Crystal	Space group	Case	Functional	Remark	Result
clean W(110)	-	reaction [C5H14NSi]* + AlCl3 → Cl* + [C5H14NSi]AlCl2* at a full inhibitor layer of (dimethylamino)trimethylsilane (bound by SiMe3(NMe2) → SiC5H14N* + ½ H2; 2.0 per nm²), lateral cell area: 1.48 nm²	r²SCAN+rVV10	not checked against measurements; other bonds change too	reaction energy with the products still adsorbed, referenced to the separated reactants -2.24 eV
In-Ga-O in the amorphous phase (In:Ga at. ratio 1:2)	-	O atom (bonded to 1 In and 2 Ga; 3.13 Å from the defect) at an O vacancy (charge 0; the missing O was bonded to 1 In and 2 Ga; nearest metals Ga at 1.4 Å, Ga at 2.0 Å, In at 2.1 Å, Ga at 3.4 Å and Ga at 3.4 Å)	HSE06 on r²SCAN geometries	such values missed their lab check; a learned potential made the glass	¹⁷O quadrupole coupling constant (C_Q) 6.05 MHz
clean Ru(0001)	-	isopropoxodimethylaluminium adsorbed on a full inhibitor layer of acetylacetone (enol) (bound by Hacac → C5H7O2* + ½ H2; 2.5 per nm²), less one molecule per cell,, 1.57 nm² supercell, gas pressure 10 Pa	transition-state theory on r²SCAN+rVV10	not checked against measurements; with estimated vibrations	log10(equilibrium coverage) of the molecularly adsorbed species at 250 °C, as a fraction of sites and with reactions neglected 0.0
clean Ge(001)-2×1	-	reaction AsH2C(CH3)3(g) → AsHC(CH3)3* + H* (dissociative adsorption) at neighbouring atoms of two dimers in one row (bare Ge and bare Ge), 2.56 nm² cell	transition-state theory on HSE06-D3(BJ)//r²SCAN+rVV10	r2SCAN+rVV10 missed its lab check on barriers	log10(k/s⁻¹) from the adsorbed state at 300 °C 7.1; log10(k/s⁻¹) from the adsorbed state at 400 °C 7.9; log10(k/s⁻¹) from the adsorbed state at 500 °C 8.6
3C-carborundum	-	$\mathrm{Li_{Si}}$ defect, charge q = 0, 2S = 3	r²SCAN + T-matrix and Boltzmann transport	this method missed its lab check; leaves out scattering by the defect's spin or reorientation; may not be converged in the phonon mesh; the change in the bonds probably reaches beyond the atoms calculated	κ$_L$ at 300 K with 1 × 10¹⁷ defects/cm³ 504 W m-1 K-1; phonon heat conductivity for 1 × 10¹⁸ defects per cubic centimetre at 300 K 493 W m-1 K-1; k$_L$ (300 K, defect conc. 1e19 cm⁻³) 417 W m-1 K-1; 300 K lattice thermal conductivity at a defect density of 1E20 cm-3 235 W m-1 K-1
unsupported 6-cation-layer (001) slab cleaved from ferroelectric o-ZrO$_2$ (Pca21)	-	polar axis c, 1×2 cell, with 2 × (OH⁻ added on the positive face and H⁺ added on the negative face), doped with 1 Al for Zr and 1 interstitial H per 53 Å² cell, dopants in the middle layers	one-shot HSE06 on r²SCAN+rVV10 orbitals and geometries	not checked against measurements; sensitive to the arrangement of H; the k-mesh can miss a band edge	ionization potential (IP) on the positive-polarization side 7.69 eV; IP (P⁻ surface) 6.63 eV; electron affinity of the positive polar surface 2.36 eV; electron affinity χ of the negatively poled surface 1.30 eV; computed VBM–CBM gap (counting any surface states) 5.33 eV
amorphous InGaZnO$_4$ generated with a cooling rate of 3 K/ps	-	Ga atom (neighbours O at 1.84, 1.86, 1.86 and 1.88 Å; nearest metal Zn at 2.96 Å; 2.57 Å from the defect) at interstitial H (charge 0; as H on metal; nearest metals Zn at 1.7 Å, In at 2.4 Å, Ga at 2.5 Å, Ga at 2.6 Å and In at 3.0 Å)	DFT (r2SCAN)	a learned potential made the glass; this form is never the stable one in HSE06	atomic s spin population ρ$_s$ in the PAW sphere -0.002 electrons; α minus β p-electron population in the atom's PAW sphere -0.002 electrons; d spin density integrated over the atom's PAW sphere 0.000 electrons
Ca and Zr co-doped wurtzite GaN (25% and 25% of cation sites, respectively)	-	fully relaxed, single Ga$_{24}$Ca$_{12}$Zr$_{12}$N$_{48}$ SQS	r²SCAN+rVV10	not checked against measurements	piezoelectrically stiffened longitudinal sound velocity along the c axis 6.06 km s⁻¹
Al:HfO$_2$, monoclinic P21/c, with Al on 6.25% of cation sites, compensating V_O on 1.56% and uncompensated V_O on 3.12% of O sites	-	fully relaxed, single Hf$_{30}$Al$_2$O$_{61}$ SQS	r²SCAN+rVV10	not checked against measurements	average low-frequency dielectric constant at constant strain 17.0; mean high-frequency relative permittivity 4.79; smallest principal static relative permittivity, strain-clamped 14.2; middle principal static relative permittivity at fixed strain 17.5; highest principal component of the static clamped-strain permittivity 19.3
anatase-structured TiO$_2$	-	epitaxial (001) film, +0.5% in-plane biaxial strain, I41/amd symmetry	DD-PBE0 on r²SCAN+rVV10 geometries	not checked against measurements	computed VBM–CBM gap 3.44 eV
a-InGaZnO (In:Ga:Zn = 1:4:1)	-	Ga atom (bonded to 4 O; 3.07 Å from the defect) at an O vacancy (charge +2; the missing O was bonded to 1 In and 2 Ga; nearest metals Ga at 2.6 Å, In at 2.7 Å, Ga at 3.1 Å, Ga at 3.3 Å and Zn at 3.4 Å)	LAK on r²SCAN geometries	such values missed their lab check; a learned potential made the glass; includes a lasting rearrangement of the glass	C_Q (e²qQ/h) of ⁷¹Ga 11.9 MHz
gas-phase dissociation InMe(NH2) → InMe + NH2	-	-	ωB97M-V//ωB97X-D3(BJ)	not checked against measurements	bond strength (BDE, 0 K) 1.64 eV
wurtzite BeO	P63mc	As on Be's site	r²SCAN with HSE06 band edges	the host's gap may be too narrow	(0/1+) defect level above the top of the valence band 5.31 eV; donor ionization energy (0/1+) 4.26 eV; acceptor ionization energy (1−/0) 6.12 eV; (1−/0) defect level below the bottom of the conduction band 3.44 eV
Al$_3$Sc (scandium trialuminide)	Pm$\bar{3}$m	isolated 3.06 nm thick (100) slab, 15 atomic layers thick, Al-terminated top and bottom, current in the [010] direction at 300 K	PBEsol on rescaled r²SCAN geometries	not checked against measurements	ballistic conductance per unit width for a Fermi level shift of -0.2 eV 21.0 G₀/nm; ballistic conductance per unit width for a Fermi level shift of -0.1 eV 20.7 G₀/nm; ballistic conductance per unit width for a Fermi level shift of +0.1 eV 19.6 G₀/nm; ballistic conductance per unit width for a Fermi level shift of +0.2 eV 19.4 G₀/nm
Ga-Zn-O in the amorphous phase (Ga:Zn at. ratio 2:1)	-	Ga atom (bonded to 4 O; 3.30 Å from the defect) at an O vacancy holding two H (charge +2; as one H on metal and a hydroxyl; the missing O was bonded to 3 Ga; nearest metals Ga at 1.6 Å, Ga at 2.0 Å, Ga at 2.3 Å, Zn at 3.1 Å and Ga at 3.2 Å)	DFT (r2SCAN)	such values missed their lab check; a learned potential made the glass	C_Q (e²qQ/h) of ⁷¹Ga -17.3 MHz; electric-field-gradient (EFG) asymmetry η 0.80
a-Si$_3$N$_4$ with 4.3 NH$_2$/nm² and 4.3 NH/nm²	-	reaction N-H* + Ru(cymene)(chd) → N-Ru(cymene)(chd·H)* (Ru(cymene)(chd) = (1,3-cyclohexadiene)(p-cymene)ruthenium) at a full inhibitor layer of acetylacetone (enol) (bound by Hacac + NH2* → C5H7O2* + NH3; 3.4 per nm²), less one molecule per cell,, 1.16 nm² supercell, gas pressure 10 Pa	transition-state theory on HSE06-D3(BJ)//r²SCAN+rVV10	not checked against measurements; a higher saddle may lie on the way; a spectator ligand has slipped on or left its metal; crowded by its periodic images; from a constrained structure, not a true saddle; its edge-sharing tetrahedra may be unusually reactive; one patch of a glass that a learned potential made; the slab has a lower form; with estimated vibrations	log10 k$_{fwd}$ (k$_{fwd}$ in s⁻¹, adsorbed reactant) at 250 °C -32.2